amorphous In-Ga-Zn oxide (In:Ga:Zn = 1:4:1), O atom (bonded to 3 Ga and 1 Zn; 3.48 Å from the defect) at an O vacancy with one H 2.0 Å away (charge -1; as H on metal; the missing O was bonded to 1 In and 2 Ga; the metals nearest to the vacant site are Ga at 1.5 Å, In at 1.6 Å, Ga at 2.3 Å, Ga at 3.3 Å and Zn at 3.6 Å) / r²SCAN (remark: such values missed their lab check; a learned potential made the glass; metals trap two of the electrons, and in HSE06 such forms are almost never as stable as charge +1) / ¹⁷O quadrupolar coupling constant C_Q: 3.70 MHz / electric field gradient asymmetry parameter: 0.20
amorphous In-Ga-O with In:Ga = 1:5, O atom (bonded to 3 Ga; 2.47 Å from the defect) at interstitial H (charge -1; as H on metal; nearest metals Ga at 1.5 Å, Ga at 2.3 Å, Ga at 2.9 Å, Ga at 3.3 Å and In at 3.4 Å) / HSE06 on r²SCAN geometries (remark: such values missed their lab check; a learned potential made the glass; usually not the lowest form at this charge) / ¹⁷O quadrupolar coupling constant C_Q: 5.68 MHz
amorphous In-Zn-O with In:Zn = 5:1, O atom (bonded to 3 In and 1 Zn; 2.79 Å from the defect) at interstitial H (charge -1; as H on metal; nearest metals In at 1.8 Å, Zn at 1.9 Å, In at 2.8 Å, Zn at 2.9 Å and In at 2.9 Å) / r²SCAN (remark: such values missed their lab check; a learned potential made the glass; usually not the lowest form at this charge; the sign means little, as η is near 1) / ¹⁷O quadrupolar coupling constant C_Q: 2.09 MHz / electric field gradient asymmetry parameter: 0.94
amorphous In-Ga-Zn oxide (In:Ga:Zn = 2:3:1), O atom (bonded to 1 In and 2 Ga at 1.83 to 2.11 Å), defect-free, quenched sample 6 / r²SCAN with semicore states (remark: such values missed their lab check; a learned potential made the glass) / ¹⁷O quadrupolar coupling constant C_Q: 4.97 MHz
amorphous Ga-Zn oxide (Ga:Zn = 1:1), O atom (bonded to 2 Ga and 1 Zn; to 3 Ga without the defect; 3.37 Å from the defect) at an O vacancy (charge +2; the missing O was bonded to 1 Ga and 2 Zn; nearest metals Zn at 2.5 Å, Zn at 2.5 Å, Ga at 2.8 Å, Ga at 3.1 Å and Ga at 3.4 Å) / HSE06 on r²SCAN geometries (remark: such values missed their lab check; a learned potential made the glass; includes a lasting rearrangement of the glass) / ¹⁷O quadrupolar coupling constant C_Q: 4.77 MHz
amorphous In-Ga-Zn oxide (In:Ga:Zn = 3:2:1), O atom (bonded to 1 In and 2 Ga; 3.08 Å from the defect) at an O vacancy (charge +2; the missing O was bonded to 4 In; nearest metals In at 2.3 Å, In at 2.5 Å, In at 2.6 Å, In at 2.9 Å and In at 3.2 Å) / LAK on r²SCAN geometries (remark: such values missed their lab check; a learned potential made the glass) / ¹⁷O quadrupolar coupling constant C_Q: 5.11 MHz
amorphous Ga-Zn-O with Ga:Zn = 5:1, O atom (bonded to 2 Ga and 1 Zn at 1.84 to 2.02 Å), quenched structure 8, no defects / LAK on r²SCAN geometries (remark: such values missed their lab check; a learned potential made the glass) / ¹⁷O quadrupolar coupling constant C_Q: 4.61 MHz
amorphous In-Ga-Zn oxide (In:Ga:Zn = 2:1:3), O atom (bonded to 3 In and 1 Zn; 3.59 Å from the defect) at interstitial H (charge -1; as a hydroxyl; nearest metals Zn at 2.5 Å, In at 2.7 Å, Zn at 2.7 Å, Zn at 2.8 Å and In at 3.1 Å) / HSE06 on r²SCAN geometries (remark: such values missed their lab check; a learned potential made the glass; metals trap two of the electrons, and in HSE06 such forms are almost never as stable as charge +1; includes a lasting rearrangement of the glass) / ¹⁷O quadrupolar coupling constant C_Q: 2.41 MHz
amorphous In-Ga-O with In:Ga = 2:1, O atom (bonded to 1 In and 2 Ga; 2.52 Å from the defect) at an O vacancy with one H 2.6 Å away (charge -1; as H on metal; the missing O was bonded to 3 In and 1 Ga; the metals nearest to the vacant site are In at 1.7 Å, Ga at 2.2 Å, In at 2.2 Å, Ga at 2.5 Å and Ga at 3.5 Å) / HSE06 on r²SCAN geometries (remark: such values missed their lab check; a learned potential made the glass; metals trap two of the electrons, and in HSE06 such forms are almost never as stable as charge +1) / ¹⁷O quadrupolar coupling constant C_Q: 6.85 MHz
amorphous In-Zn-O with In:Zn = 2:1, O atom (bonded to 2 In and 2 Zn at 1.95 to 2.24 Å), quenched structure 8, no defects / r²SCAN with semicore states (remark: such values missed their lab check; a learned potential made the glass) / ¹⁷O quadrupolar coupling constant C_Q: 1.79 MHz
amorphous InGaZnO4 (cooled at 3 K/ps), O atom (bonded to 1 Ga and 2 Zn; 2.74 Å from the defect) at an O vacancy with one H 4.4 Å away (charge +1; as H on metal; the missing O was bonded to 2 Ga and 1 Zn; the metals nearest to the vacant site are Ga at 1.8 Å, Ga at 2.0 Å, Zn at 2.7 Å, Zn at 2.9 Å and Zn at 3.2 Å) / LAK on r²SCAN geometries (remark: such values missed their lab check; a learned potential made the glass) / ¹⁷O quadrupolar coupling constant C_Q: 5.01 MHz
amorphous In-Ga-Zn oxide (In:Ga:Zn = 1:2:1), O atom (bonded to 1 In, 1 Ga and 1 Zn; to 2 In, 1 Ga and 1 Zn without the defect; 3.68 Å from the defect) at interstitial H (charge -1; as a hydroxyl; nearest metals Zn at 2.5 Å, Ga at 2.5 Å, Ga at 2.6 Å, Zn at 2.9 Å and Ga at 3.1 Å) / LAK on r²SCAN geometries (remark: such values missed their lab check; a learned potential made the glass; it may ionize in a larger cell; metals trap two of the electrons, and in HSE06 such forms are almost never as stable as charge +1; includes a lasting rearrangement of the glass) / ¹⁷O quadrupolar coupling constant C_Q: 5.56 MHz
amorphous In-Ga oxide (In:Ga = 1:2), O atom (bonded to 1 In and 2 Ga; 3.30 Å from the defect) at an O vacancy (charge 0; the missing O was bonded to 2 In and 1 Ga; nearest metals Ga at 1.6 Å, In at 1.7 Å, In at 2.7 Å, In at 2.9 Å and Ga at 3.4 Å) / HSE06 on r²SCAN geometries (remark: such values missed their lab check; a learned potential made the glass) / ¹⁷O quadrupolar coupling constant C_Q: 6.12 MHz
amorphous In-Ga-O with In:Ga = 1:1, O atom (bonded to 1 In and 2 Ga at 1.88 to 2.26 Å) (the higher in coupling of 2 such), quenched structure 5, no defects / LAK on r²SCAN geometries (remark: such values missed their lab check; a learned potential made the glass) / ¹⁷O quadrupolar coupling constant C_Q: 4.82 MHz
am-Ga2O3, O atom (bonded to 3 Ga at 1.85 to 1.90 Å), quenched structure 6, no defects / r²SCAN with semicore states (remark: such values missed their lab check; a learned potential made the glass) / ¹⁷O quadrupolar coupling constant C_Q: 5.43 MHz
amorphous In-Zn-O with In:Zn = 1:2, O atom (bonded to 1 In and 3 Zn; 3.90 Å from the defect) at interstitial H (charge +1; as a hydroxyl; nearest metals In at 2.5 Å, In at 2.5 Å, In at 2.6 Å, In at 2.7 Å and In at 3.5 Å) / HSE06 on r²SCAN geometries (remark: such values missed their lab check; a learned potential made the glass; includes a lasting rearrangement of the glass) / ¹⁷O quadrupolar coupling constant C_Q: 2.50 MHz